DFT results

Au4SiP (R-3m) was studied in DFT-PBEsol, where its density of states within about 0.2 eV of the Fermi level equals 0.389 states/eV per atom, its shear modulus (Hill average) equals 23.19 GPa, its Young's modulus (Hill average) equals 65.70 GPa, its elastic constant C11 equals 163.4 GPa, its elastic constant C12 equals 118.0 GPa and its elastic constant C13 equals 115.0 GPa.